the La-Ga-Sn compound La3GaSn6 [Cmmm] was studied in r²SCAN, where its energy of formation equals -0.66 eV per atom.